Simulation summary

## clean Cu(111), reaction Ru(EtCp)2 → C14H17Ru* + H* (by C-H scission; Ru(EtCp)2 = bis(ethylcyclopentadienyl)ruthenium) at a full inhibitor layer of 3-hexyne (bound by hexyne → C6H9* + ½ H2; 2.7 per nm²), less one molecule per cell,, 1.48 nm² cell
optB88-vdW//r²SCAN+rVV10 results
remark: not checked against measurements; the inhibitors move aside, over an unknown barrier
apparent activation energy relative to the separated reactants: 0.69 eV
surface reaction barrier starting from the adsorbed state: 1.88 eV
transition-state destabilization by the inhibitor (positive if raised), inhibited minus uninhibited surface at their respective best sites: 0.52 eV
ΔEr for forming the adsorbed products from the non-interacting reactants: -0.15 eV

## loss of one H atom from adsorbed CHNH to the surface, forming HCN* and H*, on Si-terminated CoSi2(111)
harmonic transition-state theory on optB88-vdW//rev-vdW-DF2 results
remark: the same calculation in rev-vdW-DF2 missed its lab check on barriers
log10 of the forward rate constant in s⁻¹ at 200 °C: 0.1
log10 of the forward rate constant in s⁻¹ at 300 °C: 2.4
log10 of the forward rate constant in s⁻¹ at 400 °C: 4.0
common logarithm of the rate constant of the back reaction in s⁻¹ per site, at 300 °C and unit coverages: 3.0

## gaseous Li(Me-amd), Me-amd: N,N'-dimethylacetamidinato
PBE0-D3(BJ) results
dipole moment μ: 2.18 D
HOMO level: -4.86 eV
theoretical HOMO/LUMO gap, ΔEH-L: 4.37 eV
ZPVE: 345.1 kJ/mol
absolute entropy at 298 K (standard state): 373 J/(mol K)
harmonic vibrational frequency of the most intense IR band: 1583 cm-1

## the gas-phase dissociative electron attachment e⁻ + BH2(NEtMe) → BH(NEtMe)⁻ + H
ωB97M-V//ωB97X-D3(BJ) results
remark: not checked against measurements
thermochemical threshold Eth(0 K): 4.60 eV

## polar orthorhombic (Pca21) Hf0.5Zr0.5O2 with Si on 6.25% of the cation sites, clamped to the polar phase's (001) plane at +1% biaxial strain, in its own lowest orientation, one quasi-random Hf15Zr15Si2O64 cell
r²SCAN+rVV10 results
remark: not checked against measurements
short lattice constant of the pseudocubic cell: 5.000 angstrom
intermediate edge length of the pseudocubic cell: 5.073 angstrom
longest pseudocubic lattice constant: 5.347 angstrom

## gas-phase reaction Zr(NMe2)3(NiPr2) → Zr(NMe2)3 + NiPr2
a collision-limit estimate on ωB97M-V//PBE0-D3(BJ) results
remark: not checked against measurements
log10 k∞ (s⁻¹), upper bound, 200 °C: -20.9
log10 k∞ (s⁻¹), upper bound, 300 °C: -13.7
log10 k∞ (s⁻¹), upper bound, 400 °C: -8.7

## strontium nickel phosphide (SrNi2P4) [Fddd, No. 70], r2SCAN structure, axes a < b < c
HSE06 results
⟨vF⟩: 5.17 ×10⁵ m/s

## amorphous InGaZnO4, Zn atom (bonded to 4 O; 2.67 Å from the defect) at an O vacancy (charge +2; the missing O was bonded to 2 In and 1 Zn; nearest metals Zn at 2.0 Å, In at 2.1 Å, In at 2.3 Å, Zn at 2.7 Å and Zn at 3.1 Å)
r²SCAN results
remark: not checked against measurements; a learned potential made the glass; without the cell's charged background, about 0.2 eV higher per unit of positive charge; with the core hole its sign may differ
initial-state zinc 1s core-electron binding energy minus its mean value in the film without defects: -0.01 eV
initial-state zinc 1s core-electron binding energy minus that of the same atom without the defect: 0.36 eV

## reaction SiF2(NiPr2)(g) + e⁻ → SiF2⁻(g) + NiPr2(g)
ωB97M-V//ωB97X-D3(BJ) results
remark: not checked against measurements
thermochemical threshold Eth(0 K): 1.62 eV

## gaseous TaMe3
ωB97M-V//PBE0-D3(BJ) results
remark: spin-contaminated; a ground state's spin is unsure
energy of the triplet relative to the singlet: 8.1 kJ/mol

## surface step Ru(C6H6)(ads) → Ru(ads) + C6H6(ads) on RuAl(100) with Al termination
RPBE//rev-vdW-DF2 results
remark: this method puts whole depositions too far uphill
ΔE_rxn (species adsorbed separately): 1.22 eV

## Zn(OH)(H2O)5⁺ (aq), octahedral, singlet
B3LYP-D4/C-PCM with no outer waters results
O-H bond distance (most positive H): 0.971 angstrom
ZPVE: 347.7 kJ/mol
coordination number of Zn: 6

## a free-standing (001) film of 6 cation layers cut from antipolar orthorhombic (Pbca) Hf0.5Zr0.5O2, indexed on a 10.0 × 5.2 × 5.1 Å cell, Hf and Zr in alternate planes, at -1.5% biaxial strain, bare
one-shot HSE06 on r²SCAN+rVV10 orbitals and geometries results
remark: not checked against measurements; the k-mesh can miss a band edge
Eea relative to the bulk conduction-band edge (mean of both sides): 2.60 eV

## the reaction RuCl2(CO)3* + SiH3* → RuCl(CO)3* + SiH3Cl* on Ru(0001)
harmonic transition-state theory on rev-vdW-DF2 results
remark: this method missed its lab check on barriers; only an estimate, as no saddle converged; a reactant or product has no intact minimum
log₁₀(k1/s⁻¹), forward step, per site with θ = 1 for each adsorbed reactant, T = 200 °C: 2.2
log₁₀(k1/s⁻¹), forward step, per site with θ = 1 for each adsorbed reactant, T = 300 °C: 3.9
log₁₀(k1/s⁻¹), forward step, per site with θ = 1 for each adsorbed reactant, T = 400 °C: 5.0

## reaction Ru(Me-amd)* + H* → Ru* + HMe-amd* on Ru/Si-terminated CsCl-type RuSi(110), HMe-amd: N,N'-dimethylacetamidine, Me-amd: N,N'-dimethylacetamidinate
r²SCAN+rVV10//rev-vdW-DF2 results
remark: this method puts whole depositions too far uphill
ΔE_rxn (species adsorbed separately): 0.45 eV

## α-quartz SiO2, C substitutional on O neighboring a C substitutional on Si, charge -1, spin 1/2, about C1 symmetry, nucleus: O with 1 C at 1.42 Å and 1 Si at 1.61 Å, 2.41 Å from the atom with the most spin
HSE06 results
remark: this charge is never the stable one
integrated p spin density inside the atomic PAW sphere: 0.011 electrons

## Mo
RPBE results
remark: not checked against measurements
square of the Drude plasma energy, (ħω_p)²: 70.3 eV²

## aqueous conversion of [Cu(C2H3N)(H2O)5]²⁺ (octahedral, doublet, ligand bound by 1 N) to [Cu(C2H3N)(H2O)4]²⁺ (square pyramidal, doublet, ligand bound by 1 N), balanced by liquid water; ligand, in any protonation state: acetonitrile
PBE0-D3(BJ)/SMD//B3LYP-D4 with no outer waters results
remark: not checked against measurements
standard Gibbs energy change at 25 °C: 2.9 kJ/mol

## clean W(110), Al atom (in C2H6Al; bonded to 2 C, and to 4 W of the surface) of the adsorbed product of the step AlMe3 → AlMe2* + Me*, coverage 0.88 per nm²
RPBE ΔSCF on r²SCAN+rVV10 geometries results
remark: its lab check passed, but had no case like this; its calibration, in a metal, may not carry over; the product may have lower forms
Al 2p3/2 core-level binding energy relative to EF (calibrated against one experimental peak): 72.25 eV

## H-covered Si(110) surface, apart from the reacting sites, reaction Si3H8(g) → SiH(SiH3)2* + H* (dissociative adsorption) at two top atoms that surface each other across a trough (bare Si and bare Si), 1.25 nm² cell
rev-vdW-DF2//r²SCAN+rVV10 results
remark: r2SCAN+rVV10 missed its lab check on barriers; the saddle may be that of another motion
barrier height referenced to the adsorbed state: 0.01 eV
TS energy vs. separated reactants: -0.53 eV
energy barrier of the reverse step: 2.05 eV
overall reaction barrier, maximum energy rise from any state to a subsequent state: 0.01 eV

## Zn-doped wurtzite Al0.67Sc0.33N with 6.25% cation substitution and compensating N vacancies on 2.08% of N sites, stress-free, one quasi-random Al29Sc16Zn3N47 cell, single domain
r²SCAN results
remark: the same calculation in r2SCAN+rVV10 missed its lab check
piezoelectric strain coefficient d33: 21.6 pm/V
piezoelectric strain coefficient d31: -7.8 pm/V
piezoelectric strain coefficient d15: -2.8 pm/V
effective d33,f of a film clamped by its substrate, along c: 12.08 pm/V

## aqueous Ge-Si scission with HF as the etching species (GeH(SiH3)2-SiH3 cluster for SiGe), 3 further explicit waters, etchant at 1 mol/L, direct path with no adduct
PBE0-D3(BJ)/SMD//B3LYP-D4 results
remark: this method missed its lab check; ωB97M-V's barriers for Ge and SiGe are far above those from measured etch rates
effective activation Gibbs energy at 25 °C (maximum rise above the lowest preceding minimum, reactants included): 185.9 kJ/mol
log10 of the pseudo-first-order Eyring rate constant per bond in s⁻¹ at 25 °C and 1 mol/L etchant: -19.8

## niobium sulfide (NbS) [P-6m2, No. 187]
TASK results
remark: not checked against measurements
Sharvin conductance per unit area through the (0001) plane: 1.06 ×10¹⁵ S/m²
Sharvin conductance per unit area through the (10-10) plane: 0.811 ×10¹⁵ S/m²
Sharvin conductance per unit area through the (11-20) plane: 0.814 ×10¹⁵ S/m²
Sharvin conductance per unit area through the (10-11) plane: 0.935 ×10¹⁵ S/m²
average Sharvin conductance per unit area over all plane orientations: 0.906 ×10¹⁵ S/m²

## amorphous oxide with a metal composition of In:Ga:Zn = 5:1:3, O atom (neighbours Zn at 1.96 Å (which has 4 O), Zn at 2.02 Å (5 O), In at 2.13 Å (6 O), In at 2.16 Å (6 O)), defect-free, quenched sample 2
r²SCAN results
remark: not checked against measurements; a learned potential made the glass
initial-state oxygen 1s core-electron binding energy minus its mean value in the film without defects: -0.16 eV